Calculated properties

Q: What does r2SCAN (VASP, four layers) give for O/Pt(111) at +3% strain?
A: The O adsorption energy at 1/4 ML is -1.49 eV, the change in work function at 1/4 ML is 0.14 eV and the upright O vibration at 1/4 ML is 419 cm⁻¹.

Q: What does the mean of r2SCAN and BEEF-vdW give for oxygen on a monolayer of Ni on Cu(111) at +1.2% strain?
A: The O adsorption energy at 1/4 ML is -2.67 eV, the O adsorption energy from 1/4 to 1/2 ML is -1.85 eV, the O adsorption energy from 1/2 to 1 ML is -0.39 eV, the upright O vibration at 1/4 ML is 455 cm⁻¹ and the energy of swapping the top two layers under oxygen is 0.35 eV/atom.

Task: estimate the PET-MAD (a learned potential) result for oxygen adsorbed on a single atomic layer of iron on tungsten (110).
Answer: O adsorption energy at 1/4 ML -4.69 eV, O adsorption energy from 1/4 to 1/2 ML -4.18 eV, O adsorption energy from 1/2 to 1 ML -3.74 eV and upright O vibration at 1/4 ML 500 cm⁻¹

Task: estimate the BEEF-vdW (VASP) result for O/Be(0001) at +4.5% strain.
Answer: O adsorption energy at 1/4 ML -4.03 eV, O adsorption energy from 1/4 to 1/2 ML -4.28 eV, O adsorption energy from 1/2 to 1 ML -3.45 eV and change in work function at 1/4 ML 0.32 eV

Q: What does PET-MAD (a learned potential) give for O/Ru(0001) at +0.8% strain?
A: The O adsorption energy at 1/4 ML is -3.71 eV, the O adsorption energy from 1/4 to 1/2 ML is -3.42 eV, the O adsorption energy from 1/2 to 1 ML is -2.45 eV and the upright O vibration at 1/4 ML is 505 cm⁻¹.

Task: estimate the the mean of r2SCAN and BEEF-vdW result for oxygen on a monolayer of Tc on Ni(111) at +1.5% strain (remark: a layer is far from its own lattice).
Answer: O adsorption energy at 1/4 ML -3.25 eV, O adsorption energy from 1/4 to 1/2 ML -2.39 eV, O adsorption energy from 1/2 to 1 ML -2.09 eV, change in work function at 1/4 ML 0.31 eV, upright O vibration at 1/4 ML 600 cm⁻¹ and energy of swapping the top two layers under oxygen 0.23 eV/atom

Q: What does PET-MAD (a learned potential) give for the O/Al(1 ML)/Mo/Al(111) system?
A: The O adsorption energy at 1/4 ML is -5.48 eV, the O adsorption energy from 1/4 to 1/2 ML is -5.38 eV, the O adsorption energy from 1/2 to 1 ML is -6.34 eV and the upright O vibration at 1/4 ML is 371 cm⁻¹.

Q: What does the mean of r2SCAN and BEEF-vdW give for oxygen adsorbed on a Rh bilayer on Ru(0001)?
A: The O adsorption energy at 1/4 ML is -2.11 eV, the O adsorption energy from 1/4 to 1/2 ML is -1.36 eV, the O adsorption energy from 1/2 to 1 ML is -0.674 eV, the change in work function at 1/4 ML is 0.43 eV, the upright O vibration at 1/4 ML is 483 cm⁻¹ and the energy of swapping the top two layers under oxygen is 0.00 eV/atom.

Q: What does BEEF-vdW (Quantum ESPRESSO) give for oxygen adsorbed on a single atomic layer of rhodium on iridium (111) subjected to +8% strain?
A: The O adsorption energy at 1/4 ML is -1.92 eV, the O adsorption energy from 1/4 to 1/2 ML is -1.55 eV, the change in work function at 1/4 ML is 0.41 eV and the upright O vibration at 1/4 ML is 369 cm⁻¹.

Q: What does the mean of r2SCAN and BEEF-vdW give for oxygen on -2%-strained Re_ML/Pt/Pd(111)?
A: The O adsorption energy at 1/4 ML is -3.33 eV, the O adsorption energy from 1/4 to 1/2 ML is -3.21 eV, the O adsorption energy from 1/2 to 1 ML is -2.91 eV, the change in work function at 1/4 ML is -0.13 eV, the upright O vibration at 1/4 ML is 523 cm⁻¹ and the energy of swapping the top two layers under oxygen is 0.80 eV/atom.

Q: What does BEEF-vdW (VASP) give for oxygen adsorbed on Cu(111)?
A: The O adsorption energy at 1/4 ML is -1.40 eV, the O adsorption energy from 1/4 to 1/2 ML is -0.0895 eV, the O adsorption energy from 1/2 to 1 ML is 1.27 eV, the change in work function at 1/4 ML is 1.07 eV and the upright O vibration at 1/4 ML is 442 cm⁻¹.

Task: estimate the the mean of r2SCAN and BEEF-vdW result for oxygen adsorbed on V(110).
Answer: O adsorption energy at 1/4 ML -5.15 eV, O adsorption energy from 1/4 to 1/2 ML -4.55 eV, O adsorption energy from 1/2 to 1 ML -3.59 eV, change in work function at 1/4 ML -0.16 eV, upright O vibration at 1/4 ML 504 cm⁻¹ and energy of swapping the top two layers under oxygen 0.00 eV/atom